[OFR2] Zr4IrGa (P4/mcc), neutral zirconium-on-iridium antisite defect, 24-site supercell: D(E) averaged from about 0.4 eV below to about 0.4 eV above E_F = 1.150 states/eV per atom
[MS1] A15 V3Ir: D(E) averaged from about 0.4 eV below to about 0.4 eV above E_F = 0.684 states/eV per atom